DFT results

Calculations on a Ga atom (neighbours O at 1.83, 1.85, 1.86 and 1.89 Å; nearest metal Zn at 3.12 Å; 2.65 Å from the defect) at interstitial H (charge 0; as unbonded H; nearest metals Zn at 2.4 Å, Ga at 2.6 Å, Ga at 2.7 Å, Ga at 2.7 Å and Ga at 2.8 Å) in amorphous Ga-Zn oxide (Ga:Zn = 5:1) with r²SCAN (remark: a learned potential made the glass; this method's Ga and In couplings were 30 to 70% too small in two measured radicals; the isotropic part lacks core polarization; this form is never the stable one in HSE06) yield an A_iso(⁶⁹Ga) of -33.1 MHz, a ⁶⁹Ga principal HFCC (smallest in magnitude) of -31.9 MHz, a gallium-69 principal hyperfine parameter A of intermediate magnitude of -33.1 MHz and a ⁶⁹Ga hyperfine principal value (largest in magnitude) of -34.2 MHz.